First-principles data

the reaction MoCp(CO)2(NO)* + H* → Mo(CO)2(NO)* + CpH* on Mo(111) by harmonic transition-state theory on r²SCAN+rVV10//rev-vdW-DF2 (remark: the same calculation in rev-vdW-DF2 missed its lab check on barriers; the saddle is only one stage's, and another may be higher; DFT didn't follow the whole path) -> log10 of the backward rate constant in s⁻¹ (300 °C, per site at unit coverages) 3.7